According to PBE0-D3(BJ)//ωB97X-D3(BJ), the removal of CO from gaseous MoBr2(CO)2 to leave MoBr2(CO) (remark: not checked against measurements) has a bond strength (BDE, 0 K) of 1.93 eV.

According to ωB97M-V//ωB97X-D3(BJ), the removal of CO from gaseous MnCl(CO) to leave MnCl (remark: not checked against measurements) has a bond strength (BDE, 0 K) of 0.60 eV.

According to B2GP-PLYP-D3(BJ)//ωB97X-D3(BJ), the gas-phase dissociation InCl2(NEtMe) → InCl2 + NEtMe (remark: not checked against measurements) has a bond strength (BDE, 0 K) of 2.41 eV.

At the PBE0-D3(BJ)//ωB97X-D3(BJ) level, the gas-phase dissociation WCl5(NEtMe) → WCl5 + NEtMe (remark: not checked against measurements) shows a bond strength (BDE, 0 K) of 2.09 eV.

At the r2SCAN-D4//ωB97X-D3(BJ) level, the gas-phase dissociation GeF3Br → GeF2Br + F (remark: not checked against measurements) shows a bond strength (BDE, 0 K) of 5.07 eV.

According to r2SCAN-D4//ωB97X-D3(BJ), the gas-phase dissociation GaBr3(py) → GaBr3 + pyridine (py: pyridine) (remark: not checked against measurements) has a bond strength (BDE, 0 K) of 1.42 eV.

At the B2GP-PLYP-D3(BJ)//ωB97X-D3(BJ) level, the gas-phase dissociation ZrCl2(OMe)2 → ZrCl2(OMe) + OCH3 (remark: not checked against measurements) shows a bond strength (BDE, 0 K) of 5.03 eV.

According to CCSD(T)//ωB97X-D3(BJ), the unimolecular decomposition of HOCl(g) to OH(g) and Cl(g) (remark: not checked against measurements) has a bond strength (BDE, 0 K) of 2.30 eV.